First-principles data

Formula & Space group & Functional & Remark & net spin moment [Bohr magnetons per atom] \\
\hline
Sc2Ge2TeF13 & P21/c & r2SCAN+rVV10 & - & 0.00 \\
Ca3IrO5 & Pmma & DFT (r2SCAN) & the magnetic order is undecided & 0.00 \\
strontium calcium oxide SrCa$_{4}$O$_{5}$ & I4/m & SCAN & - & 0.00 \\
manganese chromium oxide Mn$_{3}$CrO$_{6}$ & Ia$\bar{3}$ & DFT (r2SCAN) & - & 0.00 \\
Th-Fe-In compound Th$_{2}$Fe$_{2}$In & Immm & DFT (r2SCAN) & - & 0.62 \\
lanthanum titanium osmium oxide La$_{5}$Ti$_{4}$OsO$_{18}$ & R3 & r2SCAN+U & - & 0.00 \\
aluminum zirconium selenide AlZr$_{2}$Se$_{6}$ & Pm & r2SCAN+rVV10 & - & 0.00 \\
LiBe4H5(BH4)4 & P4/nmm & DFT (r2SCAN) & - & 0.00 \\